First-principles data

| compound | symmetry | system | theory | remark | result | lab value |
|---|---|---|---|---|---|---|
| YbCd2Sb2 | P-3m1 | - | HSE06 hybrid DFT | 4f levels left out | calculated widest gap near the Fermi level 0.706 eV; calculated gap between filled and empty levels 0.706 eV | - |
| chalcopyrite cadmium tin arsenide | - | - | HSE06 hybrid DFT | - | calculated widest gap near the Fermi level 0.243 eV; calculated gap between filled and empty levels 0.243 eV | band gap 0.26 eV (chalcopyrite, 298 K) |
| Mg2VO3 | C2/m | neutral oxygen vacancy defect (next to 3 Mg and 3 V), supercell of 48 atoms | r2SCAN meta-GGA | - | calculated widest gap near the Fermi level 1.257 eV; calculated gap between filled and empty levels 1.257 eV | - |
| GaAl5Sb6 | Pmm2 | neutral antimony vacancy defect (site 4 of 4), supercell of 48 atoms | GGA-PBEsol | doubtful | calculated widest gap near the Fermi level 0.216 eV | - |
| RbK2SbBr6 | R3 | I substituting for Br (site 2 of 2), 1 in 18 | HSE06 hybrid DFT | - | calculated widest gap near the Fermi level 3.821 eV; calculated gap between filled and empty levels 3.821 eV | - |
| Mg2PbSnSe4 | Pmm2 | - | HSE06 hybrid DFT | - | calculated widest gap near the Fermi level 1.157 eV; calculated gap between filled and empty levels 1.157 eV | - |
| Ca4Te3Se | Pm-3m | neutral Te-on-Se antisite, 32-atom cell | HSE06 hybrid DFT | - | calculated widest gap near the Fermi level 2.379 eV; calculated gap between filled and empty levels 2.379 eV | - |
| In3GaAl3N7 | Cm | phosphorus substitutional on nitrogen (site 7 of 7), substituted fraction x = 1/21 | TASK | - | calculated widest gap near the Fermi level 1.488 eV; calculated gap between filled and empty levels 1.488 eV | - |
| SiSe2 (silicon diselenide) | Ibam | tin substitutional on silicon, with 6.25% tin | HISS+SOC | - | calculated widest gap near the Fermi level 3.071 eV; calculated gap between filled and empty levels 3.071 eV | undoped SiSe2 (phase not stated): band gap 2.4 eV |
| LuF3 | Pm-3m | neutral H interstitial, 32-atom cell | DD-r²SCANH | - | calculated widest gap near the Fermi level 8.816 eV; calculated gap between filled and empty levels 8.816 eV; net spin moment of the cell 1 μB | - |
| RaAl2Te4 | I422 | - | GGA-PBEsol | - | calculated widest gap near the Fermi level 1.476 eV; calculated gap between filled and empty levels 1.476 eV | - |
| LuBiO3 | Cc | - | HSE06 hybrid DFT | - | calculated widest gap near the Fermi level 4.034 eV; calculated gap between filled and empty levels 4.034 eV | - |
| juangodoyite Na2CuC2O6 | P21/c | manganese substitutional on sodium, substituted fraction x = 1/8 | HSE06 hybrid DFT | - | calculated widest gap near the Fermi level 2.147 eV; calculated gap between filled and empty levels 0.087 eV; net spin moment of the cell 8 μB; largest spin moment on one atom 4.443 μB | - |
| Cd7HgSe8 | P3m1 | - | PBEsol+D3(BJ) | - | calculated widest gap near the Fermi level 0.326 eV; calculated gap between filled and empty levels 0.326 eV | - |
| Rb4CuSi2O7 | P-1 | neutral O vacancy (site 3 of 4), 28-atom cell | r2SCAN meta-GGA | doubtful | calculated widest gap near the Fermi level 1.389 eV | - |
| ScGa2AlO6 | C2/c | fluorine substitutional on oxygen (next to 1 Al, 1 Ga and 2 Sc), with 8.33% fluorine | GGA-PBEsol | - | calculated widest gap near the Fermi level 2.699 eV; calculated gap between filled and empty levels 0.000 eV | - |